Computed values

- Mg3Cd3S4Se2 (space group P4mm, #99): evGW0@r²SCAN calculated band gap 1.76 eV
- BaGa3Mg (space group I4mm, #107): PET-OMAD-S (machine-learned potential) volume per atom 23.4 Å³/atom
- MgCdHg2Te4 (space group P3m1, #156): r²SCAN-L (remark: doubtful: the gap is so narrow that the bands may be inverted) conduction-band effective mass 0.04 m₀
- In4AlP4As (space group Imm2, #44): GGA-PBEsol formation energy per atom -0.26 eV atom⁻¹
- ZrFeIrIn (space group F-43m): HSE frequency of the lowest Γ-point optical mode (negative values denote imaginary frequencies) 174.1 1/cm
- SbSeS (space group Cm, #8): r²SCAN+D3(BJ) conduction-band effective mass 0.28 m₀
- Hg3ZnSTe3 (space group R3m, #160): HSE formation energy per atom -0.35 eV atom⁻¹
- WAs2 (space group C2/m), -1% biaxial strain in the (001) plane: CHGNet 0.3.0 (machine-learned potential) frequency of the lowest Γ-point optical mode (negative values denote imaginary frequencies) 60.56 1/cm